[r2SCAN on HSE06 geometries] silicon, gallium-vacancy complex, charge 0, spin 1/2, about Cs symmetry, nucleus: Si with 4 Si at 2.36 Å, 3.83 Å from the atom with the most spin (remark: the isotropic part lacks core polarization): isotropic HFCC of ²⁹Si = -27.3 MHz, axial spin-dipolar term b of the ²⁹Si A-tensor (A∥ = a_iso + 2b) = -4.29 MHz